Simulation summary

Crystal & Symmetry & System & Theory & Remark & Result \\
\hline
Mg$_6$AsP$_3$ & Ia$\bar{3}$, No. 206 & - & r2SCAN & - & density 2.35 g/cm³; energy above competing phases 2 meV/atom; cohesive energy 3.14 eV/atom \\
KAsS$_2$ & R$\bar{3}$, No. 148 & - & r2SCAN+rVV10 & - & volume 27.4 Å³ per atom \\
SnNa$_4$P$_6$O$_{18}$ & P1, No. 1 & - & r2SCAN+rVV10 & - & volume 12.9 Å³ per atom \\
ZnAs & P21/c & temperature: 300, bands: hse06, carriers: electrons, doping: 19 & perturbation theory (r2SCAN) & - & electronic permittivity, as AMSET was given it 15.2 \\
thallic bromide (TlBr$_3$) & Cccm, No. 66 & - & HSE06 & - & computed least direct gap 2.49 eV \\
TiNa$_2$OS$_2$ & P2$_1$/c, No. 14 & - & r2SCAN+rVV10 & - & bulk modulus 34 GPa \\
Zn$_4$K$_{10}$Ge$_4$Se$_3$S$_{14}$ & I$\bar{4}$m2, No. 119 & - & HSE06 & - & computed least direct gap 2.89 eV; density 2.77 g/cm³; energy above competing phases 13 meV/atom \\
ScTi2Os3 & P4/mmm & (101) surface & PBEsol & - & work function 3.84 eV \\
CsAsTe (102) surface & P$\bar{4}$2$_1$c, No. 114 & - & r2SCAN+rVV10 & perhaps lowered by a distortion & surface energy 0.22 J/m² \\
ZnRh$_2$Th & P4/mmm, No. 123 & - & PBEsol & - & formation energy -0.70 eV per atom \\
Ba$_7$SrCaSi$_{12}$O$_{15}$C$_6$N$_{20}$ & P1, No. 1 & - & PBE0 & - & electronic permittivity 3.00; lowest optical vibration at Γ 16 cm⁻¹; highest vibration at Γ, with the longitudinal shift 2336 cm⁻¹ \\
SnHg$_2$S$_2$Br$_2$ & P2$_1$/c, No. 14 & - & r2SCAN+rVV10 & - & shear modulus 9 GPa; Young's modulus 25 GPa \\
VMg$_3$S$_4$ & R$\bar{3}$m, No. 166 & temperature: 300, mass of: V, mass: 24.3 & Boltzmann equation in r2SCAN+rVV10, with V's mass set to 24.3 & without scattering by spins & lattice thermal conductivity along b at 300 K by the Boltzmann equation in r2SCAN, with one element's mass changed 14.81 W/(m K); lattice thermal conductivity along c at 300 K by the Boltzmann equation in r2SCAN, with one element's mass changed 13.90 W/(m K) \\
Zn$_5$(NO$_3$)$_2$(OH)$_8$·2H$_2$O (311) surface & C2/m, No. 12 & - & r2SCAN+rVV10 & - & surface energy 0.45 J/m² \\
Ta$_3$ScS$_6$ & R32, No. 155 & - & HSE06 & - & computed least direct gap 1.07 eV; density 6.90 g/cm³; energy above competing phases 70 meV/atom \\
In$_2$GeS (120) surface & Pna2$_1$, No. 33 & - & r2SCAN & - & surface energy 0.48 J/m² \\